DFT results

TaIr5 (Cmmm) (+0.75% biaxial strain in the (001) plane) was studied in SevenNet-0 (machine-learned potential), where its average volume per atom equals 15.1 Å3/atom.
BaNa4P2 (R-3m, no. 166) (constrained to the Na4BaAs2 lattice) was studied in HSE06 hybrid DFT, where its computed minimum direct energy gap equals 1.362 eV.